First-principles data

ZnN₆ (C2) (+1.6% isotropic strain within the (010) plane) was studied in CHGNet 0.3.0 (machine-learned potential), where its volume equals 16 Å³/atom.